Calculations on NaCu₃ZrTe₂S₂ (Cmm2) with WC yield a m_e* of 0.37 m_0. Calculations on Ti₂NbNi₃Cu₃Al₃ (Imm2) with BLYP (remark: doubtful: it includes the strain energy of another functional's geometry) yield an E_form of -0.40 eV per atom. Calculations on Ta₃SiGe₅ (C2) with r2SCAN meta-GGA yield a transverse sound velocity v_t of the polycrystalline aggregate of 3.354 km/s and a θ_D^el of 440.1 K. With HSE06 hybrid DFT, we obtain for the barium strontium lutetium oxide Ba₂SrLu₄O₉ (R32) a calculated bandgap energy of 4.72 eV. With DFT (PBEsol), we obtain for the (10-10) surface of Ti6N2O (P-31m) (17.8 Å film) a WF of 3.21 eV. Calculations on the (101̄0) face of Sc₃Ru₃BP₂ (P6̄2m) (film 5.6 angstroms in thickness) with r²SCAN+SOC (remark: doubtful: it includes the strain energy of another functional's geometry) yield an E_surf of 2.18 J/m^2. Calculations on a W atom occupying a Ta lattice site in tantalum germanide TaGe₂ (P3₂12) (substitution level 1/9) with r2SCAN meta-GGA yield a cell parameter a of 4.957 angstrom, a c-axis length of 6.729 angstrom, an average bond length at the dopant site (10 nearest neighbors) of 2.770 angstrom and a ΔV_atom/V_atom of -0.662 %. With r2SCAN meta-GGA, we obtain for Sc substituting for Zr (13-fold site) in Zr6CoIn2 (P-62m) (1 in 18) a substitutional energy of -0.16 eV. Calculations on a neutral Al-on-Mo antisite in MoIr5Al4 (P4/mmm) (40-atom cell) with r2SCAN meta-GGA yield an average nearest-neighbor outward relaxation at the defect site of -0.004 angstrom and a largest displacement magnitude among host-lattice atoms of 0.033 angstrom. With HISS, we obtain for the (100) face of AgSnBi intermetallic (I4mm) (film 5.0 angstroms in thickness) (remark: doubtful) a density of states N(E) averaged over approximately E_F ± 0.2 eV of 0.305 states/eV per atom. Calculations on cubic perovskite SrFeO₃ with DFT (PBEsol) (remark: doubtful) yield a density of states N(E) averaged over approximately E_F ± 0.4 eV of 0.260 states/eV per atom and a spin polarization near the Fermi level of -33.34 %. With DFT (PBEsol), we obtain for BaLaNO (Pmc2₁) an E_form of -1.91 eV per atom. With r2SCAN meta-GGA, we obtain for AgCdHgBSe₄ (I4̄) a bulk modulus K of 61 GPa. With DFT (PBEsol), we obtain for V₃Cr intermetallic (P4/mmm) a cell volume per atom of 12.4 A^3/atom. Calculations on the (010) face of strontium silver chromium telluride SrAgCrTe₃ (P2₁/m) (film 6.3 angstroms in thickness) with HSE06 hybrid DFT (remark: doubtful: it includes the strain energy of another functional's geometry) yield an E_surf of 0.58 J/m^2. Calculations on the (110) surface of Mg3La4Y (P4/mmm) (5.4 Å film) with vdW-DF-cx yield a WF of 2.52 eV.